DFT results

crystal; case; functional; remark; result
pristine copper (111) substrate; "surface Cu atom (bonded to 9 Cu, and to C and Co of the adsorbate; 0.1 Å above the adsorbate-free surface's top heavy atom) beside the adsorbed product of the step CoCp(CO)2 → Co(C5H5)(CO)* + CO*, coverage 1.14 per nm²"; r²SCAN ΔSCF on r²SCAN+rVV10 geometries; "its lab check passed, but had no case like this; not fully relaxed in its magnetic state; the product may have lower forms"; "EB(Cu 2p3/2) (EF = 0, calibrated to one experimental line) 932.96 eV; ΔEB(Cu 2p3/2) relative to the substrate line 0.16 eV; Cu 2p3/2 core-level shift excluding final-state screening, relative to the same line of the substrate 0.24 eV; Cu 2p3/2 final-state shift vs. the substrate line -0.08 eV"
pristine Cu2O(111); "surface Cu atom (bonded to O, and to O of the adsorbate; 0.6 Å below the adsorbate-free surface's top heavy atom) beside intact adsorbed iPrOH, coverage 0.81 per nm²"; r²SCAN ΔSCF on r²SCAN+rVV10 geometries; "its lab check passed, but had no case like this; another termination may be more stable; the surface is metastable, as it has a lower form; includes a rearrangement of the slab; its calibration, in a metal, may not carry over; less sure for a transition metal in a compound"; binding energy Eb of the copper 2p3/2 level with respect to the vacuum level of the surface without adsorbates (calibrated to one measured line) 937.69 eV